crystal & space group & system & method & remark & result \\
\hline
BaCu$_{2}$In & #166 & - & rev-vdW-DF2 & - & computed energy gap 0.0 eV \\
(1 1 0) BeTlCl$_{3}$ surface & #12 & 13.5 Å film & DFT (LDA) & - & electron affinity 2.8 eV \\
LiIrF$_{6}$ & #148 & neutral Li on the Ir site, 32-atom cell, from the pure elements & SevenNet-l3i5 (machine-learned potential) & - & formation enthalpy 5.0 eV \\
Rb2CuAuCl6 & I4/mmm & neutral Cl-on-Au antisite, 40-atom cell & hybrid DFT (HSE06) & doubtful & computed energy gap between occupied and unoccupied states 0.000 eV; largest local magnetic moment (spin contribution) 0.660 Bohr magnetons \\
ordered Sc$_{0.375}$In$_{0.25}$Al$_{0.375}$N & #156 & neutral vacant In site (site 2 of 2), 48-atom cell, from the pure elements & hybrid DFT (HSE06) & doubtful: it includes the strain energy of another functional's geometry & formation enthalpy 6.3 eV \\
LiSc$_{2}$BiO$_{6}$ & #146 & - & SevenNet-l3i5 (machine-learned potential) & - & bulk modulus B 104 GPa \\
Zr$_{2}$S$_{3}$ & #148 & neutral vacant Zr site (site 1 of 3), 40-atom cell, Zr-rich & hybrid DFT (HSE06) & doubtful: it includes the strain energy of another functional's geometry & formation enthalpy 2.0 eV \\
(1 1 0) La$_{2}$Rh$_{2}$Au surface & #65 & 3.8 Å film & r2SCAN+SOC & - & density of states N(E) averaged over approximately E$_{F}$ ± 0.2 eV 0.646 states/eV per atom \\
(0 1 0) Sc$_{3}$TaNb$_{2}$C$_{6}$ surface & #12 & 9.5 Å film & DFT (r2SCAN) & - & mean nearest-neighbor separation 2.124 Å; vertical distance between the film's topmost and bottommost nuclei 7.944 Å; shortest interatomic contact 2.040 Å \\
Au$_{2}$CuIn$_{2}$Sn & #115 & substitutional Al impurity at the In site (4-fold site), 1 in 8 & hybrid DFT (HSE06) & doubtful: it includes the strain energy of another functional's geometry & ΔE$_{sub}$ -0.2 eV \\
palladium(II) selenite (PdSeO$_{3}$) & - & neutral vacant Se site in a sheet, 40-atom cell & DFT-PBEsol & doubtful & electron affinity 5.1 eV \\
Ta$_{3}$TeI$_{7}$ & #186 & 2D form, 2 layers & HSE06+D3(BJ) & - & computed energy gap 0.7 eV \\
(0 1 0) CdSiPAs surface & #9 & 8.1 Å film & hybrid DFT (HSE06) & - & IP 5.6 eV \\
(11$\bar{2}$0) ordered K$_{0.5}$Na$_{0.5}$HgBr$_{3}$ surface & #148 & 14.2 Å film & DFT-PBEsol & - & IP 6.7 eV \\
(11$\bar{2}$0) CoPt$_{2}$Cu surface & #160 & 4.0 Å film & DFT-PBEsol & - & magnetic moment per atom 0.7 μB per atom \\
FePtMn$_{2}$Ni$_{4}$ & #38 & - & PET-OMat-S (machine-learned potential) & - & cell volume per atom 12 Å3/atom \\
Zr$_{5}$Ta$_{3}$Rh & #44 & - & hybrid DFT (HSE06) & - & density of states N(E) averaged over approximately E$_{F}$ ± 0.4 eV 1.027 states/eV per atom; energy relative to the composition-weighted average of Zr$_{8}$Rh and Ta$_{8}$Rh in their I4/mmm forms 114.0 meV per atom \\
(1 0 0) TaCu surface & #129 & 11.1 Å film & DFT-PBEsol & - & surface energy σ 2.6 J/m^2 \\
Fe2NiGa & F-43m & neutral Ga-on-Fe antisite (next to 4 Fe and 4 Ni), 32-atom cell, from the pure elements & DFT-PBEsol & - & formation enthalpy -0.4 eV \\
ZrAuGe$_{2}$ & #12 & substitutional Cd impurity at the Au site, 1 in 8 & DFT-PBEsol & - & density of states N(E) averaged over approximately E$_{F}$ ± 0.4 eV 0.416 states/eV per atom \\
Sb$_{2}$STe$_{2}$ & #166 & 2D form, 1 layer & HISS & - & computed energy gap 1.3 eV \\
ordered YCuGe$_{0.5}$Sn$_{0.5}$ & #156 & neutral vacant Y site (site 1 of 2), 24-atom cell, from the pure elements & DFT (LDA) & doubtful: it includes the strain energy of another functional's geometry & formation enthalpy 3.9 eV \\
(11$\bar{2}$0) CoCu$_{5}$Al surface & #160 & 3.8 Å film & DFT (r2SCAN) & - & surface energy σ 1.7 J/m^2 \\
Na$_{2}$ZnFeF$_{6}$ & #38 & - & DFT (r2SCAN) & doubtful: it includes the strain energy of another functional's geometry & formation energy from the elements -2.7 eV/atom \\